Simulation summary

A neutral C-site vacancy (VC) in Ti3CN2 (Immm) (30-atom cell) was studied in WC, where its density of states within about 0.4 eV of the Fermi level equals 0.348 states/eV per atom.
A sheet of BN (P-6m2) (2 layers) was studied in PBE0@PBE (remark: doubtful), where its ionization potential equals 7.06 eV.
Within PW91, the (0 0 1) facet of beta-cobalt (5.2 Å film) is found to have a density of states within about 0.2 eV of the Fermi level of 1.452 states/eV per atom, a spin polarisation near the Fermi level of -79.06 % and a largest spin moment on one atom of 1.852 μB.
Fe3Co4Ni5 (Pmm2) was studied in MS2, where its density of states within about 0.4 eV of the Fermi level equals 0.563 states/eV per atom, its spin polarisation near the Fermi level equals -42.53 % and its largest spin moment on one atom equals 2.940 μB.